First-principles data

RuPSe (space group P21/c), (010) surface, 8.9 Å film by r2SCAN => surface energy 1.26 J m-2
trigonal Hg2Zn2SeTe3(11-20) surface (space group P3m1), 8.7 Å thin film by HSE06 (remark: doubtful: it includes the strain energy of another functional's geometry) => surface energy 0.14 J m-2
orthorhombic Mo6Ag(100) surface (space group Fmmm), 7.8 Å thin film by HSE06 (remark: doubtful: it includes the strain energy of another functional's geometry) => surface energy 2.90 J m-2
CrRh2 (space group Cmcm), (010) surface, 13.7 Å film by LDA (remark: doubtful: it includes the strain energy of another functional's geometry) => surface energy 3.45 J m-2
orthorhombic TiSnS2Se2(110) surface (space group Imm2), 5.1 Å thin film by r2SCAN => surface energy 0.33 J m-2
hexagonal LaPdGa(10-10) surface (space group P-62m), 18.6 Å thin film by PBEsol => surface energy 1.22 J m-2
hexagonal SnAs(10-10) surface (space group P63/mmc), 13.7 Å thin film by HISS (remark: doubtful: it includes the strain energy of another functional's geometry) => surface energy 0.53 J m-2
hexagonal Mn2Co2SiGe(11-20) surface (space group P-6m2), 6.0 Å thin film by vdW-DF2 (remark: doubtful: it includes the strain energy of another functional's geometry) => surface energy 1.15 J m-2
tetragonal Ti4Nb4Ir(110) surface (space group I4/mmm), 13.6 Å thin film by PBEsol => surface energy 2.29 J m-2
rhombohedral Na4AgI5(11-20) surface (space group R-3m), 4.5 Å thin film by HSE06 => surface energy 0.14 J m-2
tetragonal Fe4Pt3Ni(110) surface (space group P4/mmm), 5.6 Å thin film by HSE06 (remark: doubtful: it includes the strain energy of another functional's geometry) => surface energy 2.05 J m-2
cubic NbMnFeAl(110) surface (space group F-43m), 4.2 Å thin film by LDA (remark: doubtful: it includes the strain energy of another functional's geometry) => surface energy 2.66 J m-2